{"compound": "Cl4Pt2STe", "space_group": "P1, #1", "method": "SCAN+rVV10", "hole effective mass m_h* harmonically averaged over directions [m_0]": 1.043}
{"compound": "MgCd2SeTe2", "space_group": "P1", "method": "HSE06 hybrid DFT", "calculated largest E_g near the Fermi energy [eV]": 1.865, "calculated highest occupied to lowest unoccupied eigenvalue gap [eV]": 1.865}
{"compound": "ScAl2Si2", "space_group": "P-3m1", "system": "(0001) surface, 18.5 Å film", "method": "r2SCAN meta-GGA", "DOS within ~0.2 eV of E_F [states/eV per atom]": 0.414}
{"compound": "CuMnSrTe3 (010) surface", "space_group": "P2_1/m, #11", "system": "slab thickness = 6.2 Å", "method": "r2SCAN meta-GGA", "WF [eV]": 4.13}
{"compound": "Mg3Sc3Pd2Au", "system": "(10-10) film, about 12 Å thick (on the ordered crystal's own axes)", "method": "GAM", "WF [eV]": 3.38}
{"compound": "Mo8TaW2 (001) surface", "space_group": "C2/m, #12", "system": "slab thickness = 5.9 Å", "method": "r2SCAN meta-GGA", "DOS within ~0.2 eV of E_F [states/eV per atom]": 0.963}
{"compound": "1T-TaS2", "space_group": "P-3m1", "system": "Cr substituting for Ta, 1 in 9", "method": "DFT (PBEsol)", "remark": "doubtful: it includes the strain energy of another functional's geometry", "substitution energy E_sub [eV]": 1.21}
{"compound": "Pb7S5Se2", "space_group": "P-1, #2", "method": "WC", "remark": "doubtful", "average electron effective mass [m_0]": 0.13}
{"compound": "Nb5Si3", "space_group": "Fmmm", "system": "Pd substituting for Si (9-fold site), 1 in 12", "method": "rMS-RPBEl", "DOS within ~0.4 eV of E_F [states/eV per atom]": 0.403}
{"compound": "Ni3RuTi4", "space_group": "P4/mmm, #123", "method": "AM05", "DOS within ~0.4 eV of E_F [states/eV per atom]": 1.218}
{"compound": "Co2GeLa2Si", "space_group": "P4mm, #99", "system": "neutral silicon self-interstitial, 24-site supercell, all Δμ = 0 relative to the elemental phases", "method": "SevenNet-0 (machine-learned potential)", "E_f [eV]": 0.44}
{"compound": "WSTe", "system": "sheet", "method": "DFT-LDA", "ionization potential [eV]": 5.26}
{"compound": "ruthenium oxide (RuO2)", "space_group": "C2/m, #12", "system": "(100) slab, slab thickness = 20.7 Å", "method": "r2SCAN meta-GGA", "mean distance to the closest neighbouring atom [Å]": 1.927, "film thickness t from the outermost nuclear positions [Å]": 20.19, "min. internuclear distance [Å]": 1.885}
{"compound": "Ge2Nb2W", "space_group": "P4/mbm, #127", "method": "HISS+SOC", "DOS within ~0.4 eV of E_F [states/eV per atom]": 0.436}
{"compound": "Bi2Ca3NSc", "space_group": "Immm, #71", "method": "GAM", "V/N [Å³/atom]": 26.8}
{"compound": "GeI2La2", "space_group": "R-3m, #166", "system": "ultrathin sheet, 1 monolayer", "method": "HISS", "electron affinity (EA) [eV]": 4.46}